Within MACE-MPA-0 (machine-learned potential), IrCu3Ag2 in P-3m1, No. 164 is found to have a c44 of 34.74 GPa, a Poisson's ratio (Voigt–Reuss–Hill average) of 0.337, a polycrystalline P-wave velocity of 4.130 km s⁻¹, a S-wave velocity of the polycrystalline material of 2.048 km s⁻¹ and a Debye temperature derived from elastic moduli of 280.4 K.

Ag2HgGeTe4 in I-42m, No. 121 was studied in PET-OMat-S (machine-learned potential), where its c44 equals 19.10 GPa, its Poisson's ratio (Voigt–Reuss–Hill average) equals 0.349, its polycrystalline P-wave velocity equals 2.949 km s⁻¹, its S-wave velocity of the polycrystalline material equals 1.421 km s⁻¹ and its Debye temperature derived from elastic moduli equals 147.8 K.

In3Ga3Al2Sb8 in R3m was studied in PET-OMAD-S (machine-learned potential), where its c44 equals 20.73 GPa, its Poisson's ratio (Voigt–Reuss–Hill average) equals 0.278, its Vickers hardness (empirical model) equals 3.538 GPa, its polycrystalline P-wave velocity equals 3.789 km s⁻¹, its S-wave velocity of the polycrystalline material equals 2.100 km s⁻¹ and its Debye temperature derived from elastic moduli equals 222.0 K.

ordered In0.25Ga0.75P0.5Sb0.5 in R3m, No. 160 was studied in PET-OMat-S (machine-learned potential), where its c44 equals 24.38 GPa, its Poisson's ratio (Voigt–Reuss–Hill average) equals 0.274, its Vickers hardness (empirical model) equals 3.952 GPa, its polycrystalline P-wave velocity equals 4.149 km s⁻¹, its S-wave velocity of the polycrystalline material equals 2.314 km s⁻¹ and its Debye temperature derived from elastic moduli equals 256.5 K.

Nb3VZn2C2 in P3m1, No. 156 was studied in SevenNet-0 (machine-learned potential), where its c44 equals 53.16 GPa, its Poisson's ratio (Voigt–Reuss–Hill average) equals 0.350, its polycrystalline P-wave velocity equals 5.549 km s⁻¹, its S-wave velocity of the polycrystalline material equals 2.665 km s⁻¹ and its Debye temperature derived from elastic moduli equals 368.4 K.

Within PET-MAD-S 1.6 (machine-learned potential), ordered In0.5Ga0.5Sb in I-42d, No. 122 is found to have a c44 of 32.50 GPa, a highest phonon frequency at q = 0 for the cell used in the calculation of 209.3 cm-1, a Poisson's ratio (Voigt–Reuss–Hill average) of 0.267, a Vickers hardness (empirical model) of 3.712 GPa, a polycrystalline P-wave velocity of 3.723 km s⁻¹ and a S-wave velocity of the polycrystalline material of 2.098 km s⁻¹.

Within PET-OMat-S (machine-learned potential), CaRh3SnGe in P-6m2 is found to have a c44 of 64.15 GPa, a Poisson's ratio (Voigt–Reuss–Hill average) of 0.304, a polycrystalline P-wave velocity of 4.881 km s⁻¹, a S-wave velocity of the polycrystalline material of 2.590 km s⁻¹ and a Debye temperature derived from elastic moduli of 322.8 K.

Within MACE-MPA-0 (machine-learned potential), HfIr2Cu in P4/mmm is found to have a c44 of 133.8 GPa, a Poisson's ratio (Voigt–Reuss–Hill average) of 0.298, a polycrystalline P-wave velocity of 4.841 km s⁻¹, a S-wave velocity of the polycrystalline material of 2.599 km s⁻¹ and a Debye temperature derived from elastic moduli of 350.0 K.

Within PET-OMat-S (machine-learned potential), LuSc3In2N6 in P3m1, No. 156 is found to have a c44 of 103.0 GPa, a Poisson's ratio (Voigt–Reuss–Hill average) of 0.234, a polycrystalline P-wave velocity of 6.939 km s⁻¹, a S-wave velocity of the polycrystalline material of 4.089 km s⁻¹ and a Debye temperature derived from elastic moduli of 583.8 K.

InGa3Sb4 in R3m was studied in PET-OMat-S (machine-learned potential), where its c44 equals 21.19 GPa, its Poisson's ratio (Voigt–Reuss–Hill average) equals 0.252, its Vickers hardness (empirical model) equals 3.551 GPa, its polycrystalline P-wave velocity equals 3.652 km s⁻¹, its S-wave velocity of the polycrystalline material equals 2.103 km s⁻¹ and its Debye temperature derived from elastic moduli equals 219.8 K.

Ga2AlBAs4 in R3m, No. 160 was studied in PET-MAD-S 1.6 (machine-learned potential), where its c44 equals 46.29 GPa, its Poisson's ratio (Voigt–Reuss–Hill average) equals 0.231, its Vickers hardness (empirical model) equals 7.566 GPa, its polycrystalline P-wave velocity equals 5.439 km s⁻¹, its S-wave velocity of the polycrystalline material equals 3.217 km s⁻¹ and its Debye temperature derived from elastic moduli equals 388.0 K.

Within PET-OMAD-S (machine-learned potential), In4Ga3N3As4 in R3m, No. 160 is found to have a c44 of 23.06 GPa, a Poisson's ratio (Voigt–Reuss–Hill average) of 0.353, a Vickers hardness (empirical model) of 3.806 GPa, a polycrystalline P-wave velocity of 4.315 km s⁻¹, a S-wave velocity of the polycrystalline material of 2.057 km s⁻¹ and a Debye temperature derived from elastic moduli of 253.3 K.

CsNaCdS2 in I-4m2, No. 119 was studied in PET-OMAD-S (machine-learned potential), where its c44 equals 7.65 GPa, its Poisson's ratio (Voigt–Reuss–Hill average) equals 0.258, its polycrystalline P-wave velocity equals 3.127 km s⁻¹, its S-wave velocity of the polycrystalline material equals 1.786 km s⁻¹ and its Debye temperature derived from elastic moduli equals 197.0 K.

ZrRh2Ag in P4/mmm was studied in PET-OMat-S (machine-learned potential), where its c44 equals 96.20 GPa, its Poisson's ratio (Voigt–Reuss–Hill average) equals 0.307, its polycrystalline P-wave velocity equals 5.097 km s⁻¹, its S-wave velocity of the polycrystalline material equals 2.689 km s⁻¹ and its Debye temperature derived from elastic moduli equals 353.2 K.

Within PET-OMAD-S+D3(BJ) (machine-learned potential), CsRb2Au3P2 in R-3m is found to have a c44 of 13.09 GPa, a Poisson's ratio (Voigt–Reuss–Hill average) of 0.324, a polycrystalline P-wave velocity of 2.528 km s⁻¹, a S-wave velocity of the polycrystalline material of 1.291 km s⁻¹ and a Debye temperature derived from elastic moduli of 144.7 K.

Within SevenNet-l3i5 (machine-learned potential), Ti2RhPtGa2 in P-6m2, No. 187 is found to have a c44 of 15.10 GPa, a Poisson's ratio (Voigt–Reuss–Hill average) of 0.434, a polycrystalline P-wave velocity of 4.592 km s⁻¹, a S-wave velocity of the polycrystalline material of 1.569 km s⁻¹ and a Debye temperature derived from elastic moduli of 213.7 K.

Within MACE-MPA-0 (machine-learned potential), Rb5AgO2Te in P4/mmm is found to have a c44 of 5.76 GPa, a highest phonon frequency at q = 0 for the cell used in the calculation of 504.2 cm-1, a Poisson's ratio (Voigt–Reuss–Hill average) of 0.307, a polycrystalline P-wave velocity of 2.928 km s⁻¹, a S-wave velocity of the polycrystalline material of 1.545 km s⁻¹ and a Debye temperature derived from elastic moduli of 157.5 K.

LiTiRuBi in F-43m, No. 216 was studied in DFT-PBEsol, where its c44 equals 55.58 GPa, its Poisson's ratio (Voigt–Reuss–Hill average) equals 0.346, its polycrystalline P-wave velocity equals 4.545 km s⁻¹, its S-wave velocity of the polycrystalline material equals 2.205 km s⁻¹ and its Debye temperature derived from elastic moduli equals 293.3 K.

Within SevenNet-l3i5 (machine-learned potential), Ti4AuIn3 in P4/mmm is found to have a c44 of 42.89 GPa, a Poisson's ratio (Voigt–Reuss–Hill average) of 0.376, a polycrystalline P-wave velocity of 4.219 km s⁻¹, a S-wave velocity of the polycrystalline material of 1.879 km s⁻¹ and a Debye temperature derived from elastic moduli of 237.2 K.

Within PET-OMat-S (machine-learned potential), Ca2IrCuC in P4/mmm, No. 123 is found to have a c44 of 19.71 GPa, a Poisson's ratio (Voigt–Reuss–Hill average) of 0.278, a polycrystalline P-wave velocity of 4.709 km s⁻¹, a S-wave velocity of the polycrystalline material of 2.613 km s⁻¹ and a Debye temperature derived from elastic moduli of 319.8 K.

TaWRu3Co3 in P4mm, No. 99 was studied in SevenNet-0 (machine-learned potential), where its c44 equals 85.31 GPa, its Poisson's ratio (Voigt–Reuss–Hill average) equals 0.402, its polycrystalline P-wave velocity equals 5.044 km s⁻¹, its S-wave velocity of the polycrystalline material equals 2.039 km s⁻¹ and its Debye temperature derived from elastic moduli equals 289.6 K.

Al3PAs2 in I4/mmm, No. 139 was studied in MACE-MPA-0 (machine-learned potential), where its c44 equals 36.46 GPa, its Poisson's ratio (Voigt–Reuss–Hill average) equals 0.291, its polycrystalline P-wave velocity equals 5.923 km s⁻¹, its S-wave velocity of the polycrystalline material equals 3.216 km s⁻¹ and its Debye temperature derived from elastic moduli equals 410.4 K.

Pt3Ni2Cd in P4/mmm was studied in PET-OMat-S (machine-learned potential), where its c44 equals 77.64 GPa, its Poisson's ratio (Voigt–Reuss–Hill average) equals 0.360, its polycrystalline P-wave velocity equals 4.110 km s⁻¹, its S-wave velocity of the polycrystalline material equals 1.923 km s⁻¹ and its Debye temperature derived from elastic moduli equals 263.4 K.

Mg4CuSi in I422, No. 97 was studied in PET-OMat-S (machine-learned potential), where its c44 equals 24.59 GPa, its Poisson's ratio (Voigt–Reuss–Hill average) equals 0.332, its polycrystalline P-wave velocity equals 5.314 km s⁻¹, its S-wave velocity of the polycrystalline material equals 2.667 km s⁻¹ and its Debye temperature derived from elastic moduli equals 335.8 K.